Computed values

Compound, Symmetry, Case, Theory, Remark, Result
InAlP2, P-4m2, La_In, DFT-HSE06, -, only stable charge state q 0.00 e
Br–Si(100)(2×1) with one Si–Br bond per dimer atom, -, "surface Br atom (bonded to Al of the adsorbate; 2.8 Å above the adsorbate-free surface's top heavy atom) beside reacted AlMe2Cl (split into CH3AlBrCl (with Br from the slab, with no bond to the surface) and CH3 (on Si)), coverage 0.85 per nm²", r²SCAN on r²SCAN+rVV10 geometries, other products may be lower, "Bader atomic charge q(Br) in the electronic ground state -0.78 e; Bader charge on Br in the core-hole state, including the charge of the hole 0.03 e"
NiAl(100) slab with one Sc atom substituted at the Ni site 1.4 Å below its Al-terminated surface, -, -, BEEF-vdW on rescaled rev-vdW-DF2 geometries, "the same calculation in rev-vdW-DF2 missed its lab check on pure metals; the clean slab may be magnetic; metastable, as a structure with a displaced host atom lies lower", substitution energy of Sc for Ni relative to solid Sc and ferromagnetic bulk Ni 1.27 eV
rutile GeO2, P42/mnm, P on O's site, DFT-r2SCAN, -, unpaired-spin count for q = +7 0.0
NH2_ad on the ruthenium (10-15) facet already bearing Cp ligands at a surface density of 1.8 nm⁻², -, 1.69 nm² cell, rev-vdW-DF2, -, q_Bader(ads) -0.36 e; adsorption-induced work function shift Δφ -0.19 eV; upper end of the adsorbate's harmonic vibrational spectrum 3438 cm^-1
"P replacing W at the coincidence heterointerface of the tetragonal polymorph of WSi2, (110) face, and the Ti-terminated (111) face of TiN", -, "substituting on the most compressed W site, one solute atom per 0.71 nm², matched at 4:9 surface cells, rotated by 0.2°, TiN strained by 1.2% and 0.4%", DFT-r2SCAN, "not checked against measurements; an idealized interface, with no sites tried inside the TiN", impurity segregation energy with respect to a substitutional lattice site in bulk WSi2 (negative if bound) -0.45 eV
cubic Y2O3, Ia-3, "Bi on Y's site, on the Y site with 6 O neighbours at a mean 2.28 Å, net spin 1 μB at charge -1 and 0 μB at charge -2, in a metastable form at charge -1", HISS, one charge is never the lowest (negative U), "mass-weighted lattice relaxation ΔQ between the -1 and -2 charge states 4.23 amu^½ Å; largest atom displacement on changing charge state, -1/-2 0.26 Å"
Rh(100): Rh(C2H4)2(acac)* -> Rh(C2H4)2* + acac*, -, acac: acetylacetonate, optB88-vdW//rev-vdW-DF2, the same calculation in rev-vdW-DF2 missed its lab check; DFT didn't follow the whole path, "forward barrier E_a,fwd, referenced to the adsorbed reactant 0.76 eV; transition-state energy relative to the gas-phase reactant -2.21 eV"
amorphous In-Zn oxide (In:Zn = 5:1), -, "O atom (bonded to 2 In and 2 Zn; 3.02 Å from the defect) at interstitial H (charge -1; as H on metal; nearest metals In at 1.8 Å, In at 1.9 Å, In at 2.1 Å, Zn at 3.1 Å and In at 3.4 Å)", HSE06 on r²SCAN geometries, such values missed their lab check; a learned potential made the glass; the structure isn't a minimum in HSE06; usually not the lowest form at this charge, C_Q (e²qQ/h) of ¹⁷O -1.95 MHz
reaction Ir(cod)(Cp)* → Ir(cyclo[CCHCHCHCH])(cod)* + H* on Ir(111) precovered with 7.4 O per nm², -, "1.61 nm² cell, cod: 1,5-cyclooctadiene", rev-vdW-DF2, "the barrier may be too high, as the path starts above the reactants' lowest state", "r(C···H) of the scissile bond in the transition structure 1.65 Å; absolute value of the transition-state imaginary frequency, frozen slab 861 cm^-1; net adsorbate charge at the transition state from Bader analysis 0.42 e; E_ZPE(TS) − E_ZPE(IS) -0.17 eV"
adsorbate-free cubic-phase TaN(100) with structural distortion, -, "C atom (bonded to 3 H and O) of intact adsorbed SiMe3(OMe), coverage 0.65 per nm²", r²SCAN on r²SCAN+rVV10 geometries, "the thin slab distorts; the surface is metastable, as it has a lower form; at best metastable, as a reacted form is lower", "Bader atomic charge q(C) in the electronic ground state 0.39 e; Bader charge on C in the core-hole state, including the charge of the hole -0.75 e; adsorbate's uptake of Bader electrons in response to core ionisation (overstates the charge transfer) 0.56"
the aqueous reaction H2O2 + SiH2(OH)2 → H2O + SiH(OH)3, -, "undissociated molecules at 1 mol/L in pure water, no explicit solvent", DLPNO-CCSD(T)/CBS//B3LYP-D4 plus ωB97M-V/SMD solvation, checked against only a few measurements, ΔG at 25 °C -460.8 kJ/mol
near-interface V_Si at SiO2/relaxed Si0.25Ge0.75(001), -, "0.2 Å into the amorphous SiO2 from interface 1, at a site bonded to 2 O + 2 Si", DFT-HSE06, one site in one model; the defect moves or rebonds away from this site; includes a wider rearrangement of the stack; not converged with the cell's size; this method missed its lab check, "effective correlation energy U (negative for negative-U behavior), charge state -1 -0.42 eV"
2H-WS2 (P63/mmc) doped on the S site to Cl/(Cl + S) = 6.25% (2.3×10²¹ cm⁻³), -, "bulk layered crystal, periodic array of neutral dopants, at the undoped r2SCAN+rVV10 lattice, site symmetry 3m, no spin-orbit coupling", r²SCAN on r²SCAN+rVV10 geometries, "the same calculation in HSE06 missed its lab check; another form is close in energy, and other methods may prefer it", calculated band-gap change ΔE_g for jellium electron doping of the pure host to the same carrier concentration -0.011 eV
"missing O atom with N added, near the boundary of amorphous Al2O3 on amorphous InGaZnO4", -, 2.5 Å into the amorphous InGaZnO4 from interface 2, TASK, one site in one model; shallow levels aren't counted; the defect moves or rebonds away from this site; includes a wider rearrangement of the stack; a more oxidized form may be more stable, equilibrium charge state for E_F = E_VBM of a-InGaZnO4 5 e
[VOF2(H2O)3]/[VF2(OH)2(H2O)2]⁻ couple in aqueous solution, -, -, PBE0-D3(BJ)/SMD//B3LYP-D4 with 12 explicit outer waters, the method's mean absolute error on like measurements is 0.19 V, standard reduction potential vs. SHE 0.12 V